Simulation summary

Mg2Sb in I4/mmm / r²SCAN / plasma frequency 3.13 eV / rms Fermi velocity 6.62 ×10⁵ m/s / resistivity times mean free path 34.8 ×10⁻¹⁶ Ω m² / lowest plasma frequency 2.50 eV / highest plasma frequency 3.40 eV / resistivity times mean free path along best axis 30.9 ×10⁻¹⁶ Ω m²
KVHSe2O7 in P21/m / r2SCAN+U shifted to the HSE06 gap / onset of direct absorption at 1 per μm 5.09 eV / computed onset above band gap 1.39 eV / onset of direct absorption at 10 per μm 5.37 eV / direct absorption at 589 nm 0.00 per μm / efficiency of an ideal solar cell 0.5 μm thick by direct absorption 0.0 %
MgIrB4 in Pbam / r²SCAN / states at the Fermi level 0.11 per eV per atom
Ni7GeSb2 in I4/mmm / r²SCAN / reflectance (450 nm) 47 % / reflectance (550 nm) 60 % / reflectance (633 nm) 66 % / reflectance (650 nm) 67 %